| crystal | space group | theory | remark | result | experimental value |
|---|---|---|---|---|---|
| triclinic vanadium sesquioxide | P-1 | r2SCAN+U | - | largest site-resolved magnetic moment 1.44 μ_B; μ_0M 0.00 T; energy by which FM order is favored over the best competing order -12.1 meV per magnetic atom | V2O3 (phase not stated): ordered moment 1.2 μB (for V, antiferromagnetic insulating phase) |
| monoclinic Ti2SeBr4 | C2/m | r2SCAN+U+rVV10 | - | largest site-resolved magnetic moment 0.85 μ_B; μ_0M 0.00 T; energy by which FM order is favored over the best competing order -35 meV per magnetic atom | - |
| SrCr4O6 | P21/m | r2SCAN+U | the magnetic order is undecided | largest site-resolved magnetic moment 2.99 μ_B; μ_0M 0.00 T; magnitude of the spin polarisation of the Fermi-level density of states 0.0 %; energy by which FM order is favored over the best competing order -96 meV per magnetic atom | - |
| monoclinic Li3FeNbO5 | Cm | r2SCAN+U | - | largest site-resolved magnetic moment 3.41 μ_B; μ_0M 0.00 T; energy by which FM order is favored over the best competing order -34 meV per magnetic atom | - |
| orthorhombic Mo2OF4 | Cmmm | r2SCAN+U | - | largest site-resolved magnetic moment 1.41 μ_B; μ_0M 0.00 T; energy by which FM order is favored over the best competing order -221 meV per magnetic atom | - |
| cubic K2UReO6 | Fm-3m | r2SCAN | - | largest site-resolved magnetic moment 1.09 μ_B; μ_0M 0.25 T; magnitude of the spin polarisation of the Fermi-level density of states 100 %; energy by which FM order is favored over the best competing order 24.5 meV per magnetic atom | - |
| tetragonal La2Fe2N5 | P4/mmm | r2SCAN | - | largest site-resolved magnetic moment 2.45 μ_B; μ_0M 0.00 T; magnitude of the spin polarisation of the Fermi-level density of states 0.0 %; energy by which FM order is favored over the best competing order -34.6 meV per magnetic atom | - |
| monoclinic Li2Fe3MoO6 | Cm | r2SCAN+U | - | largest site-resolved magnetic moment 3.93 μ_B; μ_0M 0.00 T; energy by which FM order is favored over the best competing order -20.8 meV per magnetic atom | - |